[GLLB-SC] HfSiC2 (space group R3m, rhombohedral), fixed TiSiC2 cell (remark: doubtful): hole effective mass (harmonic mean over directions) = 1.220 mₑ